Formula, Space group, System, Theory, Remark, Result
SrLa, P-6m2, -, PBE+D3(BJ), -, density of states within about 0.2 eV of the Fermi level 1.706 states/eV per atom; mean Fermi velocity 2.128 10⁵ m/s
rock-salt ScSb, Fm-3m, "(001) surface, 14.7 Å film", WC, doubtful: it includes the strain energy of another functional's geometry, surface energy 0.67 J/m2
CuO (cupric oxide), P4₂/mmc, -, BLYP, -, calculated band gap 0.00 eV
clausthalite (lead selenide), -, "(001)-oriented surface, 9.2 Å slab", GGA-PBEsol, -, surface energy 0.30 J/m2
TiMoSi4, F222, -, r2SCAN meta-GGA, -, lattice constant a 4.665 Å; lattice constant b 8.261 Å; lattice constant c 8.522 Å; density 5.182 g/cm³; mean distance to the nearest neighbour 2.504 Å; mean distance from Mo to its 10 nearest neighbours 2.658 Å
(11-20)-oriented ordered Cd₀.₅Zn₀.₅Se₀.₅Te₀.₅ surface, R3m, 8.6 Å slab, HSE06@PBE, -, calculated band gap 2.25 eV
ordered PbTe₀.₂₅S₀.₂₅Se₀.₅, P4mm, -, PET-MAD-S 1.6 (machine-learned potential), -, volume 30.7 Å³/atom
Pd₂PtCo₃O₆ (palladium platinum cobalt oxide), -, "(100) surface slab, roughly 13 angstroms thick, using the ordered phase's crystallographic axes", r2SCAN meta-GGA, -, density of states within about 0.2 eV of the Fermi level 0.382 states/eV per atom